Simulation summary

r2SCAN run on Pt5Pd (Cmmm, No. 65) finished: softest optical mode frequency at q = 0 (negative if unstable) = 100.5 cm-1
r2SCAN+D3(BJ)-ATM run on CaGa4P4S (R3m, No. 160) finished: harmonic mean of the directional hole effective masses = 0.281 m₀